When TiC on α-Ga2O3(11-20) is calculated with DFT (r2SCAN), the interfacial energy γ is -2.45 J m⁻².
When a film of AuIn2 on ZnO (000-1) is calculated with DFT (r2SCAN), the interfacial energy γ is 0.79 J m⁻².
When a film of Pt on Ge (110) is calculated with DFT (r2SCAN), the interfacial energy γ is -2.14 J m⁻².
We ran DFT (r2SCAN) on a film of HfGe on N-terminated diamond (001) and found that its interfacial energy γ is 1.68 J m⁻².
We ran DFT (r2SCAN) on Gd3Si5 on Si(001), with segregated Sc and found that its interfacial energy γ is 0.65 J m⁻².
When a film of NbB2 on Cd2SeTe (001) is calculated with DFT (r2SCAN), the interfacial energy γ is 1.37 J m⁻².
When a film of ZrGa on AlN (0001) is calculated with DFT (r2SCAN), the interfacial energy γ is 1.94 J m⁻².
When a film of TiCr2 on AlGaAs2 (110) is calculated with DFT (r2SCAN), the interfacial energy γ is 0.52 J m⁻².
When a film of La2Sb on GaN (10-10) is calculated with DFT (r2SCAN), the interfacial energy γ is -0.23 J m⁻².
When a film of Au on H-terminated diamond (111) is calculated with DFT (r2SCAN), the interfacial energy γ is -0.14 J m⁻².
We ran DFT (r2SCAN) on a film of AuCu3 on InAlAs2 (001) and found that its interfacial energy γ is 0.80 J m⁻².
We ran DFT (r2SCAN) on a film of PtAl2 on GaN (000-1) and found that its interfacial energy γ is 0.47 J m⁻².
We ran DFT (r2SCAN) on NiSi on Si(110), with segregated Sr and found that its interfacial energy γ is 1.06 J m⁻².
We ran DFT (r2SCAN) on a film of AuCu on diamond (111) and found that its interfacial energy γ is 4.52 J m⁻².
When Rh on Cd2SeTe(001) is calculated with DFT (r2SCAN), the interfacial energy γ is 0.80 J m⁻².
We ran DFT (r2SCAN) on a film of HfC on F-terminated diamond (110) and found that its interfacial energy γ is -2.90 J m⁻².
We ran DFT (r2SCAN) on a film of Ti3Ga on diamond (110) and found that its interfacial energy γ is 2.89 J m⁻².
When a film of LaGa2 on GaAs (110) is calculated with DFT (r2SCAN), the interfacial energy γ is 0.36 J m⁻².
When a film of Nb3Ge on H-terminated diamond (111) is calculated with DFT (r2SCAN), the interfacial energy γ is 0.79 J m⁻².
We ran DFT (r2SCAN) on La4Rh3 on 3C-SiC(110) and found that its interfacial energy γ is 1.89 J m⁻².
We ran DFT (r2SCAN) on a film of VB2 on GaN (10-10) and found that its interfacial energy γ is 2.06 J m⁻².
We ran DFT (r2SCAN) on a film of Ti2Pd on AlGaN2 (000-1) and found that its interfacial energy γ is -0.53 J m⁻².
We ran DFT (r2SCAN) on a film of Er3Si5 on Si (001), with interfacial P and found that its interfacial energy γ is 0.72 J m⁻².
We ran DFT (r2SCAN) on a film of Ti2Ga on BeTe (001) and found that its interfacial energy γ is 0.84 J m⁻².
When a film of NbCr2 on SiGe (110) is calculated with DFT (r2SCAN), the interfacial energy γ is 0.34 J m⁻².
When ZrN on InP(001) is calculated with DFT (r2SCAN), the interfacial energy γ is 1.30 J m⁻².
When a film of AuCu3 on AlGaSb2 (001) is calculated with DFT (r2SCAN), the interfacial energy γ is 0.65 J m⁻².
We ran DFT (r2SCAN) on Hf on AlGaSb2(110) and found that its interfacial energy γ is 0.20 J m⁻².
When a film of Ca5Ge3 on SiGe (110) is calculated with DFT (r2SCAN), the interfacial energy γ is 0.34 J m⁻².
When V on 3C-SiC(110) is calculated with DFT (r2SCAN), the interfacial energy γ is 0.78 J m⁻².
We ran DFT (r2SCAN) on a film of TiSb2 on GaN (000-1) and found that its interfacial energy γ is 0.40 J m⁻².
When a film of Li on AlP (110) is calculated with DFT (r2SCAN), the interfacial energy γ is -1.96 J m⁻².